DFT results

## bilayer of GaSe-type Ga2SSe (S-Ga-Ga-Se from the bottom) midway between AbbA BaaB and AbbA CbbC stacking, sites lettered from the bottom, anions in capitals
rev-vdW-DF2 results
remark: not checked against measurements; sensitive to the choice of valence shells
energy difference from the AbbA BaaB stacking: 12.46 meV per unit cell
distance from the top atomic plane of the lower layer to the bottom atomic plane of the upper layer: 3.294 Å

## bilayer of GaSe-type GaInS2 (S-In-Ga-S from the bottom) on GaSe-type GaInS2 (S-Ga-In-S from the bottom) midway between AbbA BaaB and AbbA CbbC stacking, sites lettered from the bottom, anions in capitals
HSE06-D3(BJ) on r²SCAN+rVV10 geometries results
remark: not checked against measurements; sensitive to the layer spacing, which this method didn't relax
energy difference from the AbbA BaaB stacking: 21.36 meV per unit cell